DFT results

Crystal; Space group; System; Theory; Remark; Result
VCo₅Ga₆; #71; +1% biaxial strain parallel to (010); GGA-PBEsol; -; "lattice parameter a 4.074 Å; lattice parameter b 5.771 Å; c 12.23 Å; ρ 8.824 g cm⁻³; mean nearest-neighbour (NN) spacing 2.465 Å; minimum distance from V to its nearest neighbors 2.544 Å"
Mg₂TeSO₈; #115; -; HSE; -; enthalpy of formation -1.77 eV per atom
PbAu₂SiSe₄; #23; -; r²SCAN; -; directionally averaged hole effective mass (harmonic mean) 0.641 m_e
ZnSe; I4/mmm; -; DFT-LDA; -; "density of states within about 0.2 eV of the Fermi energy 0.191 states/eV per atom; average electron speed at the Fermi level 3.964 10⁵ m/s"
Ru₇Al; #225; -; GFN1-xTB (tight binding); -; average volume per atom 13.4 A^3/atom
In₄Al₂Sb₃As₃; #115; at the lattice parameters of In₄Ga₂Sb₃As₃; r²SCAN; -; compression modulus 54 GPa
NiCu3; Pmm2; on the lattice of AuCu3; OFR2; -; "power reflection coefficient at 589 nm 65.14 %; refractive index n (λ = 589 nm) 2.065; extinction coefficient k at 589 nm 3.782; refractive index n (λ = 193 nm) 0.954; extinction coefficient k at 193 nm 1.526"
In₅AlP₅Sb; #156; -; PBEsol+D3(BJ); doubtful: it includes the strain energy of another functional's geometry; enthalpy of formation -0.13 eV per atom
NbVPd₁₀; #12; -; BEEF-vdW; -; "density of states within about 0.4 eV of the Fermi energy 0.868 states/eV per atom; spin polarization around the Fermi energy 23.76 %; largest atomic spin magnetic moment 1.414 Bohr magnetons"
Au2AgSb; P4/mmm; -; GGA-PBEsol; -; "density of states within about 0.2 eV of the Fermi energy 0.311 states/eV per atom; average electron speed at the Fermi level 10.25 10⁵ m/s"
Rh₂NiAl₄; #166; -4.5% biaxial strain parallel to (0001); GGA-PBEsol; -; average volume per atom 13.5 A^3/atom
ScAgZnAl; F-43m; -; MACE-MPA-0 (machine-learned potential); -; "G_VRH 28.10 GPa; Young's modulus (Voigt–Reuss–Hill average) 75.88 GPa; elastic modulus C11 99.87 GPa; elastic modulus C12 76.75 GPa; elastic modulus C44 50.16 GPa; polycrystalline Poisson's ratio ν (Hill average) 0.350"
SrLaGa₈; #12; -; r²SCAN; -; "lattice parameter a 11.28 Å; lattice parameter b 4.462 Å; c 8.933 Å; ρ 6.306 g cm⁻³; mean nearest-neighbour (NN) spacing 2.711 Å; angle between the a and c axes of the conventional cell 113.3 degrees"
Be2Zn5S5Se2; R3m; -; HSE; -; calculated VBM–CBM gap 3.12 eV
TaHf₇N₄; #156; -0.8% biaxial strain parallel to (0001); GGA-PBEsol; -; average volume per atom 14.7 A^3/atom
LiH₂I; #11; -; DFT-LDA; -; electron effective mass m* 0.51 m_e